amorphous InGaZnO$_4$ quenched at 270 K/ps, In atom (bonded to 5 O at 2.09 to 2.24 Å), defect-free quenched configuration #3 | DFT (r2SCAN) (remark: such values missed their lab check, which had only other elements; a learned potential made the glass) | quadrupole coupling C_Q of ¹¹⁵In 295 MHz | field-gradient asymmetry η 0.80